First-principles data

formula & space group & case & method & remark & result \\
\hline
C$_{4}$F$_{4}$S$_{3}$ & No. 2 & - & HSE06+D3(BJ) & doubtful & mean electron effective mass 3.05 m_e \\
VS$_{2}$ & No. 136 & - & PBEsol+SOC & - & density of states within about 0.2 eV of the Fermi level 0.776 states/eV per atom \\
Ni$_{2}$NbTaSi$_{2}$ & No. 31 & at a pressure of 16 GPa & vdW-DF-cx & - & density of states within about 0.4 eV of the Fermi level 0.556 states/eV per atom \\
MnK$_{2}$CsO$_{4}$ & No. 121 & - & mBJ & - & largest spin moment on one atom 1.392 μB \\
Ni6PtGe4 & P3m1 & - & PET-OMat-S (machine-learned potential) & - & shear modulus (Hill average) 27.89 GPa; Young's modulus (Hill average) 78.90 GPa; elastic constant C11 218.6 GPa; elastic constant C12 159.6 GPa; elastic constant C13 127.8 GPa; elastic constant C33 158.5 GPa \\
CdNaRbTe$_{2}$ & No. 8 & - & r²SCAN & doubtful & hole mass (harmonic mean over directions) 0.680 m_e \\
PdPtFe$_{4}$ & No. 216 & - & PBEsol+DMFT & - & computed band gap 0.00 eV \\
cubic MnTlCl$_{3}$ & - & - & HSE & - & computed band gap 4.97 eV \\
MoNbAs3 & C2/m & - & PET-OMAD-S (machine-learned potential) & - & shear modulus (Hill average) 52.78 GPa; Young's modulus (Hill average) 135.2 GPa; Poisson's ratio (Hill average) 0.281; longitudinal speed of sound in a polycrystal 4.739 km/s; transverse speed of sound in a polycrystal 2.616 km/s; elastic Debye temperature 332.3 K \\
Ni$_{4}$Pt$_{7}$ & No. 2 & -1% biaxial strain parallel to (010) & PBEsol+DMFT & - & largest lasting moment of a d shell in the paramagnet 0.382 μB; largest instantaneous moment of a d shell 1.057 μB; mass enhancement of the quasiparticles 1.598 \\
Cu$_{3}$RuNi & No. 44 & - & HSE & doubtful: it includes the strain energy of another functional's geometry & formation energy 0.20 eV/atom \\
V$_{5}$Zr$_{4}$ & No. 139 & moments aligned ferromagnetically & GGA-PBEsol & doubtful & net magnetic moment 0.03 μB/atom \\